Computed values

According to MACE-MPA-0 (machine-learned potential), Cd3Zn2S4Se (R3m) has a stiffness matrix element C44 of 12.70 GPa, a ν (Hill average) of 0.352, a v_L (polycrystal) of 4.021 km/s, a speed of sound (shear waves, polycrystal) of 1.922 km/s and a Θ_D (elastic) of 221.7 K.
At the MACE-MPA-0 (machine-learned potential) level, HfPtPd2 (P4/mmm) shows a stiffness matrix element C44 of 110.6 GPa, a ν (Hill average) of 0.298, a v_L (polycrystal) of 4.866 km/s, a speed of sound (shear waves, polycrystal) of 2.611 km/s and a Θ_D (elastic) of 343.1 K.
At the rVV10 level, HfPt2Se4Te2 (P-3m1) shows a stiffness matrix element C44 of 16.60 GPa and a ν (Hill average) of 0.264.
At the MACE-MPA-0 (machine-learned potential) level, Cd2SnSiAs4 (I-42m) shows a stiffness matrix element C44 of 24.09 GPa, a ν (Hill average) of 0.361, a v_L (polycrystal) of 3.837 km/s, a speed of sound (shear waves, polycrystal) of 1.788 km/s and a Θ_D (elastic) of 199.4 K.
According to DFT (PBEsol), Ag2HgGeTe4 (I-4) has a stiffness matrix element C44 of 20.51 GPa, a ν (Hill average) of 0.359, a v_L (polycrystal) of 3.164 km/s, a speed of sound (shear waves, polycrystal) of 1.482 km/s and a Θ_D (elastic) of 157.7 K.
At the PET-OMAD-S (machine-learned potential) level, Ge5S4Se (R-3m) shows a stiffness matrix element C44 of 60.70 GPa, a ν (Hill average) of 0.277, a v_L (polycrystal) of 4.935 km/s, a speed of sound (shear waves, polycrystal) of 2.741 km/s and a Θ_D (elastic) of 337.6 K.
At the PET-OMAD-S (machine-learned potential) level, Sc3In3AlN7 (scandium indium aluminum nitride) (R3m) shows a stiffness matrix element C44 of 93.67 GPa, a ν (Hill average) of 0.263, a v_L (polycrystal) of 7.379 km/s, a speed of sound (shear waves, polycrystal) of 4.187 km/s and a Θ_D (elastic) of 616.9 K.
At the PET-OMat-S (machine-learned potential) level, HfZrAsP (P6_3mc) shows a stiffness matrix element C44 of 119.9 GPa, a ν (Hill average) of 0.250, a v_L (polycrystal) of 5.422 km/s, a speed of sound (shear waves, polycrystal) of 3.132 km/s and a Θ_D (elastic) of 386.6 K.
At the PET-OMat-S (machine-learned potential) level, CuHg2GaS4 (I-4) shows a stiffness matrix element C44 of 34.29 GPa, a largest normal-mode wavenumber at the simulation cell's Brillouin-zone center of 316.1 1/cm, a ν (Hill average) of 0.324, a v_L (polycrystal) of 3.904 km/s, a speed of sound (shear waves, polycrystal) of 1.994 km/s and a Θ_D (elastic) of 235.0 K.
At the DFT (PBEsol) level, CaOsRuO6 (P312) (remark: doubtful) shows a stiffness matrix element C44 of 42.26 GPa, a maximum site-projected spin moment of 0.819 Bohr magnetons, a ν (Hill average) of 0.319, a v_L (polycrystal) of 5.067 km/s, a speed of sound (shear waves, polycrystal) of 2.611 km/s and a Θ_D (elastic) of 374.4 K.
At the PET-OMAD-S (machine-learned potential) level, V3Mo2Rh (P4/mmm) shows a stiffness matrix element C44 of 51.74 GPa, a ν (Hill average) of 0.367, a v_L (polycrystal) of 5.848 km/s, a speed of sound (shear waves, polycrystal) of 2.682 km/s and a Θ_D (elastic) of 375.3 K.
At the PET-OMat-S (machine-learned potential) level, intermetallic TaMo5 (P-3m1) shows a stiffness matrix element C44 of 116.7 GPa, a ν (Hill average) of 0.315, a v_L (polycrystal) of 5.764 km/s, a speed of sound (shear waves, polycrystal) of 2.997 km/s and a Θ_D (elastic) of 395.2 K.